Ca2ScVO6 (I4/m, tetragonal) by PBE => volume per atom 12 Å³/atom
HgZnS2 (P3m1), (11-20) surface, 3.9 Å film by PBEsol => electron affinity χ 3.9 eV